DFT results

| compound | space group | case | theory | remark | formation energy per atom [eV/atom] | measured |
|---|---|---|---|---|---|---|
| TaNiSi | F-43m | - | AM05 | - | -0.37 | - |
| CuSe | Cmcm | - | r²SCAN+D3(BJ) | - | -0.16 | formation enthalpy -36.8 kJ/mol, or -0.1907 eV/atom (β, 298 K) |
| Sc4In3YN8 | Pm, monoclinic | - | r2SCAN | - | -1.31 | - |
| Ta4VCr2N7 | C2/m | - | PBEsol | doubtful | -0.96 | - |
| Co2Pd | I4/mcm, tetragonal | - | PBEsol | - | 0.48 | - |
| ordered RbBr0.75Cl0.25 | Im-3m, cubic | - | r²SCAN+D4 | - | -2.13 | - |
| IrNiSi2 | Pmn21 | - | SCAN | doubtful: it includes the strain energy of another functional's geometry | -0.67 | - |
| ordered WS0.5Se1.5 | P-3m1, trigonal | - | PBE+D3(BJ) | - | -0.64 | - |
| Ga2TeSe | P3m1 | - | PET-OMat-S (machine-learned potential) | doubtful: it includes the strain energy of another functional's geometry | -0.44 | - |
| Pb3CdSn2Te6 | Amm2 | - | PBE | - | -0.34 | - |
| Ta4NbCr3C4 | Pm, monoclinic | - | r2SCAN | - | -0.33 | - |
| KLaHf2O6 | Pmm2, orthorhombic | - | PBE | doubtful: it includes the strain energy of another functional's geometry | -3.33 | - |
| HgClI | P-4m2, tetragonal | - | PBEsol+D3 | doubtful: it includes the strain energy of another functional's geometry | -0.62 | - |
| TlSr2AsCl2 | P-6m2, hexagonal | - | revPBE | - | -1.52 | - |
| La2Cu2In | P4/mbm, tetragonal | - | MACE-MPA-0 (machine-learned potential) | - | -0.35 | - |
| InGaAl2N4 | Cm, monoclinic | - | LAK | - | -0.93 | - |
| SrVBi2 | I4/mmm, tetragonal | - | PET-OMat-S (machine-learned potential) | - | -0.19 | - |
| Mg2CdZnTe4 | P3m1, trigonal | P3m1-type order, 10% pairs of dissimilar atoms | PBE | doubtful: it includes the strain energy of another functional's geometry | -0.65 | - |
| InGaAl2Sb4 | Pm, monoclinic | - | PBEsol | - | -0.09 | - |
| zinc-blende BP | - | - | SevenNet-l3i5 (machine-learned potential) | - | -0.42 | formation enthalpy -27.6 kcal/mol, or -0.598 eV/atom (cubic, 298 K) |
| CsCl-type CaHg | Pm-3m, cubic | - | PBE+D3 | - | -0.57 | formation enthalpy -114 kJ/mol (298 K, Knudsen effusion mass spectrometry) |
| ordered Mg1.5Zn1.5P2 | P-43m, cubic | - | revPBE | doubtful: it includes the strain energy of another functional's geometry | -0.28 | - |
| ordered Ta0.5Nb0.5C | R-3m, rhombohedral | - | PBEsol | - | -0.66 | - |
| Cd4HgS5 | I-4 | - | MACE-MPA-0 (machine-learned potential) | - | -0.54 | - |